Within r²SCAN+rVV10, the etch step (*O)SiF3 + Cl2(g) → *OCl + SiClF3(g) (Cl2 breaking the last Si-O back bond; once the site has reacted with 1 HF) on SiO₂(0001) (α-quartz) bearing 9.7 F nm⁻² (surface area of 1.44 nm² per cell) (remark: not checked against measurements) is found to have a pre-reaction adsorption energy, negative for a bound state of -0.24 eV, a reaction energy at infinite separation of both reactants and products of 1.51 eV, a reaction energy to the adsorbed products, referenced to the separated reactants, excluding desorption of 1.25 eV and a reaction energy of the product desorption step of 0.26 eV.
Within r²SCAN+rVV10, the reaction Ti(OiPr)4 → Ti(OiPr)3* + OiPr* (dissociative adsorption) on bare Ge(100) with asymmetric dimers in a p(2×2) arrangement (A = 1.28 nm² per surface cell) (remark: not checked against measurements) is found to have an adsorption energy prior to reaction, negative for binding of -1.86 eV, an energy of reaction, from isolated reactants to product of -1.74 eV and a reaction energy at the most stable site found, from separated reactants to product of -2.11 eV.
Within HSE06-D3(BJ)//r²SCAN+rVV10, the reaction Ge2H6(g) → GeH3* + GeH3* (dissociative adsorption) at the two atoms of one dimer (bare Si and bare Si) on otherwise H-terminated Si₀.₇₅Ge₀.₂₅(001)-(2×1) (A = 2.41 nm² per surface cell) (remark: not checked against measurements; one random arrangement of the alloy) is found to have an adsorption energy prior to reaction, negative for binding of -0.71 eV and a reaction energy at the most stable site found, from separated reactants to product of -2.87 eV.
The reaction AsH2C(CH3)3(g) → AsH2* + C(CH3)3* (dissociative adsorption; AsH2 goes to the In atom and C(CH3)3 to the P atom) at two bonded surface atoms (bare In and bare P) on clean (110)-oriented InP surface (A = 1.47 nm² per surface cell) was studied in HSE06-D3(BJ)//r²SCAN+rVV10 (remark: not checked against measurements), where its adsorption energy prior to reaction, negative for binding equals -1.22 eV and its energy of reaction, from isolated reactants to product equals -1.62 eV.
The reaction GeH4(g) + Cl* → GeH3* + HCl(g) (exchange with a surface group; the two bonds swap partners) at a surface Sn atom next to Ge on Cl-covered Ge(001)-2×1 (2.56 nm² cell) was studied in r²SCAN+rVV10 (remark: not checked against measurements), where its adsorption energy prior to reaction, negative for binding equals -0.17 eV, its E_rxn (separated products vs. separated reactants) equals 0.05 eV, its reaction energy to the adsorbed product state, referenced to the separated reactants, before desorption equals -0.08 eV and its E_des (product) equals 0.12 eV.
Within RPBE//r²SCAN+rVV10, the ligand transfer F* + SiCl2(CH3)2 → Cl* + SiFCl(CH3)2, which hands Cl to a top Ca atom (originally bonded to 7 F) on CaF₂(111) facet (surface area of 1.52 nm² per cell) (remark: not checked against measurements) is found to have a pre-reaction adsorption energy, negative for a bound state of 0.35 eV, a reaction energy at infinite separation of both reactants and products of -0.40 eV, a reaction energy to the adsorbed products, referenced to the separated reactants, excluding desorption of -0.06 eV and a reaction energy of the product desorption step of -0.34 eV.
Within HSE06-D3(BJ)//r²SCAN+rVV10, the reaction NH3 → NH2* + H* (dissociative adsorption) on bare InAs(110) facet (A = 1.57 nm² per surface cell) (remark: not checked against measurements) is found to have an adsorption energy prior to reaction, negative for binding of -1.16 eV, an energy of reaction, from isolated reactants to product of 0.58 eV and a reaction energy at the most stable site found, from separated reactants to product of 0.20 eV.
The etch step F2(g) → 2 F (together on a further Si), with the surface's Si-Si and Si-H parted, and Si-H formed (the first reaction of F2 near the Si-Si dimer bond of (*Si)2(*SiH)SiF) on Si(100)-(2×1):H with one H on each dimer atom (surface area of 1.18 nm² per cell) was studied in rev-vdW-DF2//r²SCAN+rVV10 (remark: not checked against measurements), where its pre-reaction adsorption energy, negative for a bound state equals -0.12 eV.
The reaction O-H* + Si2Cl6 → O-Si(SiCl3)Cl2* + HCl (first ligand exchange; SiCl3 = trichlorosilyl) on hydroxylated hexagonal La2O3(0001), with 10.0 OH per nm² (1.20 nm² cell) was studied in HSE06-D3(BJ)//r²SCAN+rVV10 (remark: not checked against measurements), where its adsorption energy prior to reaction, negative for binding equals -3.05 eV, its E_rxn (separated products vs. separated reactants) equals -1.76 eV and its E(separated products, best site found) − E(separated reactants) equals -2.53 eV.
Within HSE06-D3(BJ)//r²SCAN+rVV10, the ligand transfer F* + SiFCl3 → Cl* + SiF2Cl2, which hands Cl to a top Zr atom (originally bonded to 6 F) on (100)-oriented β-ZrF₄ surface (surface area of 1.54 nm² per cell) (remark: not checked against measurements) is found to have a pre-reaction adsorption energy, negative for a bound state of -0.70 eV, a reaction energy to the adsorbed products, referenced to the separated reactants, excluding desorption of -0.57 eV and an E_rxn for the most stable form of the surface found, isolated reactants to isolated products of -0.28 eV.
Within r²SCAN+rVV10, the reaction NH3(g) + CH3* → NH2* + CH4(g) (exchange with a surface group; the molecule's H atom bonds to the surface group's C atom, and the rest of the molecule stays on the surface) at a surface Ga atom on otherwise clean GaN(101̄0) having one scandium atom in the nearest like top site not bonded to the site (N-H at a neighbouring site, 1.32 nm² periodic surface cell) (remark: not checked against measurements) is found to have an adsorption energy prior to reaction, negative for binding of -1.61 eV, an E_rxn (separated products vs. separated reactants) of -1.15 eV, a reaction energy to the adsorbed product state, referenced to the separated reactants, before desorption of -1.53 eV and an E_des (product) of 0.38 eV.
Within rev-vdW-DF2//r²SCAN+rVV10, the ligand transfer F* + HCOOH → HCOO* + HF, which hands HCOO to a top Al atom (originally bonded to 6 F) on sixfold-coordinated site on the α-AlF₃ (011̄2) surface (surface area of 1.92 nm² per cell) (remark: not checked against measurements) is found to have a pre-reaction adsorption energy, negative for a bound state of -1.89 eV and a reaction energy at infinite separation of both reactants and products of -0.97 eV.
The etch step HCl(g) → Cl (on 1 Zn) + H (on 1 S), with the surface's Zn-S parted (HCl splitting its H-Cl bond, starting over Zn and S) on bare zinc-blende ZnS(110) (simulation cell of 1.22 nm²) was studied in RPBE//r²SCAN+rVV10 (remark: not checked against measurements), where its pre-reaction adsorption energy (negative = favorable) equals -0.08 eV, its ΔE_rxn from isolated reactants to product equals 0.22 eV and its E_product,min − E_reactants for the same dissociation, product bonding not necessarily as written equals -0.05 eV.
The reaction Si2H6(g) → SiH3* + SiH3* (dissociative adsorption) at the two atoms of one dimer (bare As and bare As) on clean GaAs(001)-β2(2×4) (the dimer is a top one, 2.55 nm² cell) was studied in rev-vdW-DF2//r²SCAN+rVV10 (remark: not checked against measurements), where its adsorption energy prior to reaction, negative for binding equals -0.45 eV and its energy of reaction, from isolated reactants to product equals 0.78 eV.
Within RPBE//r²SCAN+rVV10, the reaction O-H* + SiMeCl3 → O-SiMeCl2* + HCl (first ligand exchange) on hydroxylated α-Al2O3(0001), with 15.3 bridging OH per nm² (1.37 nm² cell) (remark: not checked against measurements) is found to have an adsorption energy prior to reaction (negative values indicate binding) of 0.18 eV, an energy of reaction ΔE_r (reactants and products both separated) of 0.61 eV and a reaction energy at the best site found, after byproduct desorption and relative to the separated reactants of 0.56 eV.
The reaction AlCH3(g) + H* → AlH(CH3)* (insertion in a surface bond) at a surface N atom on H-terminated InN(0001̄) (H coverage of 3/4 monolayer, surface supercell of 1.30 nm²) was studied in rev-vdW-DF2//r²SCAN+rVV10 (remark: not checked against measurements), where its adsorption energy prior to reaction, negative for binding equals -2.57 eV and its energy of reaction, from isolated reactants to product equals -2.55 eV.
The reaction N-H* + In(NMe2)3 → N-In(NMe2)2* + HNMe2 (first ligand exchange) on β-Si₃N₄(0001) with NH₂ at 6.0 × 10¹⁴ cm⁻² and NH at 6.0 × 10¹⁴ cm⁻² (in-plane supercell area of 1.50 nm²) was studied in HSE06-D3(BJ)//r²SCAN+rVV10 (remark: not checked against measurements), where its adsorption energy prior to reaction (negative values indicate binding) equals -1.53 eV, its energy of reaction ΔE_r (reactants and products both separated) equals -1.33 eV, its reaction energy at the best site found, after byproduct desorption and relative to the separated reactants equals -1.62 eV, its ΔE_rxn from separated reactants to products still adsorbed on the surface equals -1.86 eV and its energy cost of releasing the product molecule from the surface into the gas phase equals 0.53 eV.
The ligand transfer F* + SiHCl(CH3)2 → H* + SiFCl(CH3)2, which hands H to a top Zr atom (originally bonded to 5 F and 3 O) on fluorinated m-ZrO₂(1̄11), F areal density 18.0 × 10¹⁴ cm⁻² (surface area of 1.33 nm² per cell) was studied in rev-vdW-DF2//r²SCAN+rVV10 (remark: not checked against measurements; the starting site has a lower form; the surface is metastable, as it has a lower form), where its pre-reaction adsorption energy, negative for a bound state equals -0.50 eV, its reaction energy to the adsorbed products, referenced to the separated reactants, excluding desorption equals 0.27 eV and its E_rxn for the most stable form of the surface found, isolated reactants to isolated products equals 0.32 eV.
The reaction NH3(g) → NH2* + H* (dissociative adsorption; NH2 goes to the Ga atom and H to the Sb atom) at two bonded surface atoms (bare Ga and bare Sb) on clean GaSb(110) (1.58 nm² cell) was studied in RPBE//r²SCAN+rVV10 (remark: not checked against measurements), where its adsorption energy prior to reaction, negative for binding equals -0.63 eV and its energy of reaction, from isolated reactants to product equals 0.80 eV.
Within rev-vdW-DF2//r²SCAN+rVV10, the reaction CCTBA → CO* + C11H10Co2O5* (dissociative adsorption) on Ta(110) surface, no adsorbates or surface termination groups (A = 1.23 nm² per surface cell) (remark: not checked against measurements) is found to have an adsorption energy prior to reaction, negative for binding of -8.81 eV and an energy of reaction, from isolated reactants to product of -8.75 eV.
Within rev-vdW-DF2//r²SCAN+rVV10, the etch step *GaCl + HCl(g) → *GaCl-Cl + H (on 1 As), where Cl is shared with In (HCl splitting its H-Cl bond; once the site has reacted with 1 HCl) on bare (110)-oriented In₀.₅Ga₀.₅As substrate (simulation cell of 1.46 nm²) (remark: not checked against measurements; the alloy is an ordered stand-in) is found to have a pre-reaction adsorption energy (negative = favorable) of -0.70 eV and a ΔE_rxn from isolated reactants to product of -0.36 eV.
Within rev-vdW-DF2//r²SCAN+rVV10, the reaction Si2H6(g) → Si2H5* + H* (dissociative adsorption; Si2H5 goes to the P atom and H to the Ge atom) at the two atoms of one dimer (bare Ge and bare P) on clean (001) surface of germanium with 2×1 periodicity (A = 2.56 nm² per surface cell) (remark: not checked against measurements) is found to have an adsorption energy prior to reaction, negative for binding of -0.43 eV and an energy of reaction, from isolated reactants to product of -1.28 eV.
The ligand transfer F* + BCl3 → Cl* + BFCl2, which hands Cl to a top Hf atom (originally bonded to 6 F; already with 1 Cl in place of as many F) on HfF4(100) (1.52 nm² cell) was studied in HSE06-D3(BJ)//r²SCAN+rVV10 (remark: not checked against measurements), where its pre-reaction adsorption energy, negative for a bound state equals -0.54 eV, its reaction energy at infinite separation of both reactants and products equals -0.06 eV, its reaction energy to the adsorbed products, referenced to the separated reactants, excluding desorption equals -0.36 eV and its reaction energy of the product desorption step equals 0.30 eV.
The etch step HCl(g) → Cl (held as an anion, near the surface but with no covalent bond to it) + H (on 1 O) (HCl splitting its H-Cl bond, starting over Ta and O) on a-Ta₂O₅ surface with OH coverage of 4.7 nm⁻² (simulation cell of 1.27 nm²) was studied in HSE06-D3(BJ)//r²SCAN+rVV10 (remark: not checked against measurements; one patch of a glass that a learned potential made; the surface is metastable, as it has a lower form), where its pre-reaction adsorption energy (negative = favorable) equals -0.61 eV, its ΔE_rxn from isolated reactants to product equals -0.83 eV and its E_product,min − E_reactants for the same dissociation, product bonding not necessarily as written equals -0.95 eV.
Within rev-vdW-DF2//r²SCAN+rVV10, the etch step H(g) → H (on the site's neighbour Si), with none of the surface's bonds parted (the first reaction of H• near the Si-Si back bond of (*Si)2SiCl2; once the site has reacted with 1 Cl2) on Cl/Si₀.₅Ge₀.₅(100)-(2×1) at a coverage of one Cl on each dimer atom (near the site: one Si that starts bonded to Si at 2.33, Si at 2.35, Si at 2.35 and Ge at 2.41 Å, 1.22 nm² cell) (remark: not checked against measurements; includes the strain of a crowded layer; one random arrangement of the alloy) is found to have a pre-reaction adsorption energy (negative = favorable) of -0.07 eV and a ΔE_rxn from isolated reactants to product of -0.96 eV.
The reaction Ti(NMe2)4 → Ti(NMe2)3* + NMe2* (dissociative adsorption) on bare Cu(110) (1.08 nm² cell) was studied in RPBE//r²SCAN+rVV10 (remark: not checked against measurements), where its adsorption energy prior to reaction, negative for binding equals 1.35 eV, its energy of reaction, from isolated reactants to product equals 1.60 eV and its reaction energy at the most stable site found, from separated reactants to product equals 1.00 eV.
Within HSE06-D3(BJ)//r²SCAN+rVV10, the etch step Br2(g) → Br (on 1 O) + Br (on 2 In) (Br2 breaking its Br-Br bond) on pristine bixbyite In₂O₃(111) (simulation cell of 1.78 nm²) (remark: not checked against measurements) is found to have a pre-reaction adsorption energy (negative = favorable) of -0.80 eV and a ΔE_rxn from isolated reactants to product of -1.58 eV.
Within rev-vdW-DF2//r²SCAN+rVV10, the etch step (*Si)3CH + I(g) → (*Si)3C• + HI(g) (I• taking H) on 4H-SiC(0001̄):H (1 ML, one H per top C atom) (surface area of 0.98 nm² per cell) (remark: not checked against measurements; on the hexagonally stacked one of this polytype's two terraces; the gas has taken charge in one state, which semilocal DFT tends to put too low; without the halogen atom's spin-orbit coupling) is found to have a pre-reaction adsorption energy, negative for a bound state of -0.82 eV.
The etch step CH2F2(g) → CH2F (on 1 O) + F (on 1 W) (CH2F2 breaking its C-F bond) on clean m-WO₃(001) (surface area of 1.08 nm² per cell) was studied in HSE06-D3(BJ)//r²SCAN+rVV10 (remark: not checked against measurements), where its pre-reaction adsorption energy, negative for a bound state equals -0.49 eV and its reaction energy referenced to the separated reactants equals -0.19 eV.
The ligand transfer Cl* + Hacac → acac* + HCl, which hands acac to a top La atom (originally bonded to 8 Cl) on LaCl₃(101̄0) facet (surface area of 1.96 nm² per cell) was studied in r²SCAN+rVV10 (remark: not checked against measurements), where its pre-reaction adsorption energy, negative for a bound state equals -1.32 eV, its reaction energy at infinite separation of both reactants and products equals -0.23 eV, its reaction energy to the adsorbed products, referenced to the separated reactants, excluding desorption equals -0.50 eV and its reaction energy of the product desorption step equals 0.27 eV.
Within ωB97M-V//r²SCAN+rVV10, the reaction Ti(OiPr)4 → Ti(OiPr)3* + OiPr* (dissociative adsorption) on clean ZnO(101̄0) (wurtzite) (A = 1.34 nm² per surface cell) (remark: not checked against measurements) is found to have an adsorption energy prior to reaction, negative for binding of -3.83 eV, an energy of reaction, from isolated reactants to product of -2.99 eV and a reaction energy at the most stable site found, from separated reactants to product of -3.71 eV.
Within r²SCAN+rVV10, the ligand transfer F* + SiI(CH3)3 → I* + SiF(CH3)3, which hands I to a top Li atom (originally bonded to 5 F) on LiF(100) facet (surface area of 1.18 nm² per cell) (remark: not checked against measurements) is found to have a pre-reaction adsorption energy, negative for a bound state of -0.36 eV, a reaction energy to the adsorbed products, referenced to the separated reactants, excluding desorption of 0.08 eV and an E_rxn for the most stable form of the surface found, isolated reactants to isolated products of -0.05 eV.